Simulation summary

the bond scission of adsorbed Al(C$_{2}$H$_{5}$)$_{2}$(CH$_{3}$) that gives Al(C$_{2}$H$_{5}$)$_{2}$* and CH$_{3}$* on the Al-terminated (110) surface of Al$_{3}$Ta was studied in harmonic transition-state theory on optB88-vdW//rev-vdW-DF2 (remark: the same calculation in rev-vdW-DF2 missed its lab check on barriers; no saddle, as the path falls straight to the products), where its log10 of the forward rate constant in s⁻¹ (200 °C) equals 12.9, its log10 of the forward rate constant in s⁻¹ (300 °C) equals 13.0, its log10 of the forward rate constant in s⁻¹ (400 °C) equals 13.0, its log10 of the backward rate constant in s⁻¹ (300 °C, per site at unit coverages) equals 11.7 and its log10 of the reaction probability per collision from the gas (300 °C) equals 0.0.